Q: What does r2SCAN+rVV10 give for ScIn3O6 in R3?
A: The mean electron mass is 0.29 electron masses.

Task: estimate the DFT-PBEsol result for Mg2GeO4 in Imma (on the lattice of Mg2SiO4).
Answer: lowest optical phonon at the zone centre (negative if imaginary) 154.2 cm⁻¹

Q: What does DFT-PBEsol give for Ta2AlCo5 in C222?
A: The net moment is 0.21 μB per atom.

Q: What does GW (G₀W₀@HSE06) give for NaAlSbH in P63mc?
A: The calculated smallest direct gap is 3.398 eV.

Task: estimate the DFT-PBEsol result for Pb2Ge3C in Cm (at 4 GPa).
Answer: density of states within about 0.2 eV of the Fermi level 0.131 states/eV per atom

Q: What does CHGNet 0.3.0 (machine-learned potential) give for MgTa2O5 in Cmcm (remark: doubtful: it relaxed to a cell whose proportions differ from the given one's by over 8%)?
A: The volume is 14.0 Å³ per atom.

Q: What does HSE12s give for TaRu2In in Fm-3m?
A: The lowest optical phonon at the zone centre (negative if imaginary) is 150.3 cm⁻¹.

Q: What does SevenNet-0 (machine-learned potential) give for ordered CuAlSTe0.5Se0.5 in P1?
A: The energy of formation is -0.63 eV per atom.

Q: What does r2SCANh give for MgSnSeO6 in P312?
A: The calculated band gap is 3.34 eV.

Task: estimate the DFT-r2SCAN result for CaSe2 in C2/c.
Answer: volume 25.9 Å³ per atom

Task: estimate the rSCAN result for LaIrNi in P-6m2.
Answer: calculated band gap 0.00 eV

Q: What does DFT-r2SCAN give for LaBrI2 in P2_1/m?
A: The volume is 37.4 Å³ per atom.